Task: estimate the mBEEF result for the (10-10) surface of Cs3Rb2CuSb2 (space group R-3m) (9.0 Å film) (remark: doubtful: it includes the strain energy of another functional's geometry).
Answer: surface formation energy 0.3 J m⁻²

Q: What does HSE give for a (110)-oriented surface of monoclinic Pt5Ge2 (platinum germanide) (space group C2/c, monoclinic) (9.9-Å-thick slab) (remark: doubtful: it includes the strain energy of another functional's geometry)?
A: The surface formation energy is 1.7 J m⁻².

Q: What does GGA-PBEsol give for trigonal Sr-Rh-Ga compound Sr2RhGa6(10-10) surface (space group P-3m1, trigonal) (10.4-Å-thick slab)?
A: The surface formation energy is 0.7 J m⁻².

Task: estimate the WC result for a (100)-oriented surface of tetragonal Hf2TiCrN4 (hafnium titanium chromium nitride) (space group I-4m2, tetragonal) (8.8-Å-thick slab) (remark: doubtful: it includes the strain energy of another functional's geometry).
Answer: surface formation energy 1.5 J m⁻²

Task: estimate the r²SCAN result for a (010)-oriented surface of orthorhombic InAl2As3 (indium aluminum arsenide) (space group Pmn21, orthorhombic) (12.4-Å-thick slab).
Answer: surface formation energy 0.6 J m⁻²

Task: estimate the r²SCAN result for the (010) surface of RhAsS (space group Pca21) (17.3 Å film).
Answer: surface formation energy 1.5 J m⁻²

Task: estimate the MACE-MPA-0 (machine-learned potential) result for orthorhombic TeO2(010) surface (space group Ima2, orthorhombic) (13.1-Å-thick slab).
Answer: surface formation energy 0.3 J m⁻²

Q: What does GGA-PBEsol give for a (11-20)-oriented surface of rhombohedral AlBiS2 (aluminum bismuth sulfide) (space group R-3m, rhombohedral) (8.7-Å-thick slab)?
A: The surface formation energy is 0.6 J m⁻².

Q: What does vdW-DF2 give for rhombohedral Cd4HgS3Se2(010) surface (space group R3m, rhombohedral) (8.4-Å-thick slab) (remark: doubtful: it includes the strain energy of another functional's geometry)?
A: The surface formation energy is 0.4 J m⁻².

Task: estimate the HSEsol result for orthorhombic Ta-W-Mo compound Ta5W6Mo(001) surface (space group Immm, orthorhombic) (6.8-Å-thick slab) (remark: doubtful: it includes the strain energy of another functional's geometry).
Answer: surface formation energy 3.6 J m⁻²

Task: estimate the GGA-PBEsol result for a (11-20)-oriented surface of rhombohedral Ta2RuCoSi2 (tantalum ruthenium cobalt silicide) (space group R-3m, rhombohedral) (7.8-Å-thick slab).
Answer: surface formation energy 2.1 J m⁻²

Task: estimate the LDA result for monoclinic Zr-Pt-Ga compound Zr2Pt2Ga(100) surface (space group C2/c, monoclinic) (17.7-Å-thick slab) (remark: doubtful: it includes the strain energy of another functional's geometry).
Answer: surface formation energy 2.4 J m⁻²

Q: What does GGA-PBEsol give for the (0001) surface of BiF3 (space group P-3c1) (3.6 Å film)?
A: The surface formation energy is 0.4 J m⁻².

Task: estimate the LDA result for orthorhombic Sr-Ag compound Sr2Ag(001) surface (space group Pnma, orthorhombic) (11.1-Å-thick slab) (remark: doubtful: it includes the strain energy of another functional's geometry).
Answer: surface formation energy 0.5 J m⁻²

Q: What does r²SCAN give for a (110)-oriented surface of tetragonal Mg2ZnN2 (magnesium zinc nitride) (space group I4/mmm, tetragonal) (11.1-Å-thick slab)?
A: The surface formation energy is 0.7 J m⁻².

Q: What does r²SCAN give for tetragonal Zr-Ir-Sn compound ZrIr4Sn6(001) surface (space group I-42m, tetragonal) (9.6-Å-thick slab)?
A: The surface formation energy is 1.1 J m⁻².

Q: What does r²SCAN give for a (100)-oriented surface of monoclinic Ca3HfZr2N6 (calcium hafnium zirconium nitride) (space group C2/m, monoclinic) (21.1-Å-thick slab)?
A: The surface formation energy is 1.1 J m⁻².

Task: estimate the r²SCAN result for the (11-20) surface of RuPt2Au (space group R-3m) (6.9 Å film).
Answer: surface formation energy 2.0 J m⁻²

Task: estimate the WC result for the (100) surface of BaPd2InGe (space group P4/nmm) (9.0 Å film) (remark: doubtful: it includes the strain energy of another functional's geometry).
Answer: surface formation energy 0.8 J m⁻²

Task: estimate the LDA result for D024 TiNi3(0001) surface (10.3-Å-thick slab) (remark: doubtful: it includes the strain energy of another functional's geometry).
Answer: surface formation energy 2.7 J m⁻²

Q: What does HISS give for tetragonal Mg-Ag-Bi compound Mg4Ag5Bi(110) surface (space group P4/mmm, tetragonal) (9.5-Å-thick slab) (remark: doubtful: it includes the strain energy of another functional's geometry)?
A: The surface formation energy is 0.7 J m⁻².

Q: What does r2SCAN+D3(BJ)+SOC give for a (010)-oriented surface of monoclinic BaScCuSe3 (barium scandium copper selenide) (space group P21/m, monoclinic) (4.0-Å-thick slab) (remark: doubtful: it includes the strain energy of another functional's geometry)?
A: The surface formation energy is 0.6 J m⁻².

Task: estimate the r²SCAN result for tetragonal Ti-Nb compound TiNb2(100) surface (space group I4/mmm, tetragonal) (11.4-Å-thick slab).
Answer: surface formation energy 2.1 J m⁻²

Task: estimate the GAM result for rhombohedral Cd2Zn2S3Te(11-20) surface (space group R3m, rhombohedral) (8.1-Å-thick slab) (remark: doubtful: it includes the strain energy of another functional's geometry).
Answer: surface formation energy 0.1 J m⁻²